First-principles data

* decomposition of adsorbed CH₃C(C)O to adsorbed CH₃CO and adsorbed atomic carbon on the Ru(0001) surface: r²SCAN+rVV10//rev-vdW-DF2 (remark: not checked against measurements) reaction energy for separately adsorbed reactants and products -0.19 eV
* a-HfO₂ slab with 6.7 surface OH per nm², reaction O-H* + HfCp2Cl2 → O-Hf(C5H5)2Cl* + HCl (HfCp2Cl2 = dichlorobis(cyclopentadienyl)hafnium) at a full inhibitor layer of butanethiol (bound by BuSH + OH* → C4H9S* + H2O; 3.3 per nm²), 1.19 nm² cell: rev-vdW-DF2//r²SCAN+rVV10 (remark: not checked against measurements; a surface atom is drawn up, over an unknown barrier; one patch of a glass that a learned potential made) ΔE, separated reactants → separated products 1.26 eV
* surface reaction CCHCH₂CCCH₂CH₂CO* + O* ⟶ CCHCHCCCH₂CH₂CO* + OH* on the Ir(211) slab: rev-vdW-DF2 (remark: not checked against measurements) reaction energy for separately adsorbed reactants and products -0.25 eV
* a-Al₂O₃ slab with 7.2 surface OH per nm², reaction O-H* + MoO2Br2 → O-MoO2Br* + HBr at a full inhibitor layer of aniline (bound by aniline + OH* → C6H6N* + H2O; 4.5 per nm²), 1.11 nm² cell: r²SCAN+rVV10 (remark: not checked against measurements; one patch of a glass that a learned potential made; the slab has a lower form) ΔE, separated reactants → separated products 0.62 eV